{"formula": "RuVO4", "sg": "Cmmm", "xc": "SCAN", "density of states within about 0.2 eV of the Fermi level [states/eV per atom]": 0.578}
{"formula": "Ag", "sg": "Fm-3m", "experimental value": "shear modulus = 28.6 GPa, Young's modulus = 75.8 GPa (298 K), C11 = 120 GPa (fcc, single crystal, 298 K), C12 = 93 GPa (single crystal, 300 K)", "xc": "PBEsol", "density of states within about 0.2 eV of the Fermi level [states/eV per atom]": 0.263, "mean Fermi velocity [10⁵ m/s]": 14.21, "shear modulus (Hill average) [GPa]": 34.82, "Young's modulus (Hill average) [GPa]": 95.14, "elastic constant C11 [GPa]": 143.0, "elastic constant C12 [GPa]": 106.0}
{"formula": "HfVTe4", "sg": "P2/m", "xc": "r2SCAN", "density of states within about 0.2 eV of the Fermi level [states/eV per atom]": 0.344, "spin polarisation near the Fermi level [%]": 44.87, "largest spin moment on one atom [μB]": 1.777}
{"formula": "GaSb", "sg": "P4/mmm", "xc": "PBEsol", "density of states within about 0.2 eV of the Fermi level [states/eV per atom]": 0.456, "mean Fermi velocity [10⁵ m/s]": 10.74}